Formula; System; Theory; Remark; Absolute IR intensity A per cell (E-field perpendicular to the surface) [km/mol]
α-cristobalite SiO₂(101) slab bearing 4.9 single silanols (≡Si-OH) per square nanometer of surface; band of the bend of OH bonded to Hf and Si (one mode per cell) at the reacting site after the step O-HfCl3* + H2 → O-HfHCl2* + HCl (earlier: HfCl4 binds at O-H and loses Cl as HCl), 1.6 nm² cell; r²SCAN+rVV10; "not checked against measurements; the product may have lower forms"; 140